1. Ag3 Sc1 Zn8 in P3m1: DFT (r2SCAN) calculated band-gap energy 0.0 eV